DFT results

## LaScAlGaO₆ (R3)
r²SCAN results
mean atomic volume: 11 Å³/atom